DFT results

Crystal, Symmetry, Case, Theory, Remark, ΔE_sub [eV]
δ-Pd2Al3, P-3m1, "Tl substituting for Al (11-fold site), 1 in 27", optB86b-vdW, doubtful: it includes the strain energy of another functional's geometry, 1.6